First-principles data

r2SCAN+rVV10 predicts that titanium germanium zirconium oxide glass (Ge/(Ti+Ge+Zr) = 0.27, Zr/(Ti+Ge+Zr) = 0.11) (remark: a learned potential made the glass) has a phonon heat capacity Cv(100 K) in the harmonic approximation of 0.218 J g⁻¹ K⁻¹, a phonon heat capacity Cv(150 K) in the harmonic approximation of 0.348 J g⁻¹ K⁻¹, a phonon heat capacity Cv(200 K) in the harmonic approximation of 0.452 J g⁻¹ K⁻¹, a phonon heat capacity Cv(250 K) in the harmonic approximation of 0.531 J g⁻¹ K⁻¹, a phonon heat capacity Cv(300 K) in the harmonic approximation of 0.590 J g⁻¹ K⁻¹ and a phonon heat capacity Cv(400 K) in the harmonic approximation of 0.669 J g⁻¹ K⁻¹.
r2SCAN+rVV10 gives SiCaAlOx glass (Si:Ca:Al = 36:35:29) (remark: a learned potential made the glass) a phonon heat capacity Cv(100 K) in the harmonic approximation of 0.283 J g⁻¹ K⁻¹, a phonon heat capacity Cv(150 K) in the harmonic approximation of 0.440 J g⁻¹ K⁻¹, a phonon heat capacity Cv(200 K) in the harmonic approximation of 0.565 J g⁻¹ K⁻¹, a phonon heat capacity Cv(250 K) in the harmonic approximation of 0.665 J g⁻¹ K⁻¹, a phonon heat capacity Cv(300 K) in the harmonic approximation of 0.744 J g⁻¹ K⁻¹ and a phonon heat capacity Cv(400 K) in the harmonic approximation of 0.858 J g⁻¹ K⁻¹.
r2SCAN+rVV10 gives SiLaBOx glass (Si:La:B = 61:30:9) (remark: a learned potential made the glass) a phonon heat capacity Cv(100 K) in the harmonic approximation of 0.215 J g⁻¹ K⁻¹, a phonon heat capacity Cv(150 K) in the harmonic approximation of 0.314 J g⁻¹ K⁻¹, a phonon heat capacity Cv(200 K) in the harmonic approximation of 0.394 J g⁻¹ K⁻¹, a phonon heat capacity Cv(250 K) in the harmonic approximation of 0.458 J g⁻¹ K⁻¹, a phonon heat capacity Cv(300 K) in the harmonic approximation of 0.511 J g⁻¹ K⁻¹ and a phonon heat capacity Cv(400 K) in the harmonic approximation of 0.590 J g⁻¹ K⁻¹.
r2SCAN+rVV10 predicts that GaGeWOx glass (Ga:Ge:W = 50:30:20) (remark: a learned potential made the glass) has a phonon heat capacity Cv(500 K) in the harmonic approximation of 0.511 J g⁻¹ K⁻¹ and a phonon heat capacity Cv(600 K) in the harmonic approximation of 0.532 J g⁻¹ K⁻¹.
r2SCAN+rVV10 predicts that amorphous In64Sn18Zn13Si5 oxide (remark: a learned potential made the glass) has a phonon heat capacity Cv(100 K) in the harmonic approximation of 0.170 J g⁻¹ K⁻¹, a phonon heat capacity Cv(150 K) in the harmonic approximation of 0.248 J g⁻¹ K⁻¹, a phonon heat capacity Cv(200 K) in the harmonic approximation of 0.307 J g⁻¹ K⁻¹, a phonon heat capacity Cv(250 K) in the harmonic approximation of 0.350 J g⁻¹ K⁻¹, a phonon heat capacity Cv(300 K) in the harmonic approximation of 0.382 J g⁻¹ K⁻¹ and a phonon heat capacity Cv(400 K) in the harmonic approximation of 0.421 J g⁻¹ K⁻¹.
r2SCAN+rVV10 predicts that Hf-Si-O-N glass (cation ratio Hf:Si = 74:26, N/(N+O) = 0.11) (remark: a learned potential made the glass) has a phonon heat capacity Cv(100 K) in the harmonic approximation of 0.126 J g⁻¹ K⁻¹, a phonon heat capacity Cv(150 K) in the harmonic approximation of 0.186 J g⁻¹ K⁻¹, a phonon heat capacity Cv(200 K) in the harmonic approximation of 0.235 J g⁻¹ K⁻¹, a phonon heat capacity Cv(250 K) in the harmonic approximation of 0.274 J g⁻¹ K⁻¹, a phonon heat capacity Cv(300 K) in the harmonic approximation of 0.303 J g⁻¹ K⁻¹ and a phonon heat capacity Cv(400 K) in the harmonic approximation of 0.344 J g⁻¹ K⁻¹.
r2SCAN+rVV10 gives amorphous P13S63Se24 (remark: a learned potential made the glass) a phonon heat capacity Cv(500 K) in the harmonic approximation of 0.548 J g⁻¹ K⁻¹ and a phonon heat capacity Cv(600 K) in the harmonic approximation of 0.556 J g⁻¹ K⁻¹.
r2SCAN+rVV10 predicts that ZnAlInGaOx glass (Zn:Al:In:Ga = 31:30:26:13) (remark: a learned potential made the glass) has a phonon heat capacity Cv(100 K) in the harmonic approximation of 0.205 J g⁻¹ K⁻¹, a phonon heat capacity Cv(150 K) in the harmonic approximation of 0.304 J g⁻¹ K⁻¹, a phonon heat capacity Cv(200 K) in the harmonic approximation of 0.384 J g⁻¹ K⁻¹, a phonon heat capacity Cv(250 K) in the harmonic approximation of 0.444 J g⁻¹ K⁻¹, a phonon heat capacity Cv(300 K) in the harmonic approximation of 0.490 J g⁻¹ K⁻¹ and a phonon heat capacity Cv(400 K) in the harmonic approximation of 0.549 J g⁻¹ K⁻¹.
r2SCAN+rVV10 gives HfTaOx glass (Hf:Ta = 54:46) (remark: a learned potential made the glass) a phonon heat capacity Cv(100 K) in the harmonic approximation of 0.119 J g⁻¹ K⁻¹, a phonon heat capacity Cv(150 K) in the harmonic approximation of 0.175 J g⁻¹ K⁻¹, a phonon heat capacity Cv(200 K) in the harmonic approximation of 0.220 J g⁻¹ K⁻¹, a phonon heat capacity Cv(250 K) in the harmonic approximation of 0.254 J g⁻¹ K⁻¹, a phonon heat capacity Cv(300 K) in the harmonic approximation of 0.279 J g⁻¹ K⁻¹ and a phonon heat capacity Cv(400 K) in the harmonic approximation of 0.312 J g⁻¹ K⁻¹.
r2SCAN+rVV10 gives amorphous Al87La13 oxide (remark: a learned potential made the glass) a phonon heat capacity Cv(500 K) in the harmonic approximation of 0.804 J g⁻¹ K⁻¹ and a phonon heat capacity Cv(600 K) in the harmonic approximation of 0.844 J g⁻¹ K⁻¹.
r2SCAN predicts that Ni–Zr–Si glass (58 at.% Ni, 35 at.% Zr and 7 at.% Si) (remark: a learned potential made the glass) has a phonon heat capacity Cv(500 K) in the harmonic approximation of 0.358 J g⁻¹ K⁻¹ and a phonon heat capacity Cv(600 K) in the harmonic approximation of 0.360 J g⁻¹ K⁻¹.
r2SCAN+rVV10 predicts that InAlHfOx glass (In:Al:Hf = 74:13:13) (remark: a learned potential made the glass) has a phonon heat capacity Cv(100 K) in the harmonic approximation of 0.158 J g⁻¹ K⁻¹, a phonon heat capacity Cv(150 K) in the harmonic approximation of 0.232 J g⁻¹ K⁻¹, a phonon heat capacity Cv(200 K) in the harmonic approximation of 0.289 J g⁻¹ K⁻¹, a phonon heat capacity Cv(250 K) in the harmonic approximation of 0.331 J g⁻¹ K⁻¹, a phonon heat capacity Cv(300 K) in the harmonic approximation of 0.362 J g⁻¹ K⁻¹ and a phonon heat capacity Cv(400 K) in the harmonic approximation of 0.400 J g⁻¹ K⁻¹.